According to HSEsol, a lutetium substitutional on silver (Lu_Ag) in chalcopyrite AlAgS2 (sublattice concentration 1/8) (remark: doubtful) has a net spin moment of the cell of 0.753 μB and a largest spin moment on one atom of 0.135 μB.
At the GGA-PBEsol level, a neutral vacant oxygen site (Va_O) (5-fold site) in SnCoAc2O6 (C2/m, #12) (supercell size: 30 atoms) (remark: not the ground state) shows a net spin moment of the cell of 9 μB and a largest spin moment on one atom of 2.477 μB.
According to r²SCAN, a strontium substitutional on calcium (Sr_Ca) (6-fold site) in RuLaCa2O6 (Pc, #7) (sublattice concentration 1/8) (remark: not the ground state) has a net spin moment of the cell of 12 μB and a largest spin moment on one atom of 1.809 μB.
At the r²SCAN+SOC level, Mn substituting for Re in KReBr6 (R-3) (1 in 4) (remark: doubtful) shows a net spin moment of the cell of 7.818 μB and a largest spin moment on one atom of 3.283 μB.
According to PBEsol+SOC, a silver substitutional on magnesium (Ag_Mg) in Ti2MgCaO6 (R3, #146) (sublattice concentration 1/4) has a net spin moment of the cell of 0.992 μB, a largest spin moment on one atom of 0.385 μB and a largest orbital moment on one atom, in size of 0.074 μB.
At the r²SCAN+D3(BJ) level, a vanadium substitutional on copper in CuSiO3 (Pmma, #51) (12.5% V-doped) (remark: not the ground state) shows a net spin moment of the cell of 8.001 μB and a largest spin moment on one atom of 1.599 μB.
At the PBEsol+D3(BJ) level, a neutral vacant antimony site (Va_Sb) (4-fold site) in Mg4RbSb3 (P4/mmm, #123) (supercell size: 32 atoms) (remark: doubtful) shows a net spin moment of the cell of 0.959 μB.
According to GGA-PBEsol, a chlorine substitutional on oxygen (Cl_O) (site 1 of 2) in TaFeMg2O6 (R3, #146) (4.17% Cl-doped) (remark: not the ground state) has a net spin moment of the cell of 19 μB and a largest spin moment on one atom of 3.736 μB.
According to r²SCAN+D3(BJ), a sulfur substitutional on oxygen (S_O) in CuBaO6I (P312, #149) (4.17% S-doped) has a net spin moment of the cell of 8 μB and a largest spin moment on one atom of 1.012 μB.
According to vdW-DF-cx, an oxygen substitutional on fluorine (O_F) (site 1 of 2) in trirutile-type TiLi2F6 (4.17% O-doped) has a net spin moment of the cell of 1 μB and a largest spin moment on one atom of 0.911 μB.
According to TM, a neutral H interstitial in Fr2AgSbCl6 (Fm-3m) (30-atom cell) has a net spin moment of the cell of 1 μB.
At the r²SCAN+rVV10 level, a rhodium substitutional on silicon (Rh_Si) in In2Si2O7 (C2/m, #12) (sublattice concentration 1/6) shows a net spin moment of the cell of 1 μB and a largest spin moment on one atom of 0.501 μB.
According to r²SCAN, a cadmium substitutional on niobium (Cd_Nb) in lithium niobite (NbLiO2) (sublattice concentration 1/8) (remark: doubtful) has a net spin moment of the cell of 0.215 μB and a largest spin moment on one atom of 0.030 μB.
At the N12 level, a zinc substitutional on copper (Zn_Cu) in orthorhombic CuGeO3 (Pmma, #51) (sublattice concentration 1/6) (remark: not the ground state; doubtful: the moment doesn't fit the electron count, so bands are partly filled on this k-mesh) shows a net spin moment of the cell of 3.288 μB and a largest spin moment on one atom of 0.578 μB.
At the TASK level, neutral antisite tantalum on the indium sublattice (Ta_In) in TaInO4 (Pnc2, #30) (supercell size: 24 atoms) shows a net spin moment of the cell of 2 μB and a largest spin moment on one atom of 0.859 μB.
According to r²SCAN+rVV10, a phosphorus substitutional on sulfur (P_S) (next to 3 Cd and 1 Hg) in Zn2Hg2Cd3S7 (R3m, #160) (14.3% P-doped) (remark: doubtful) has a net spin moment of the cell of 0.347 μB and a largest spin moment on one atom of 0.193 μB.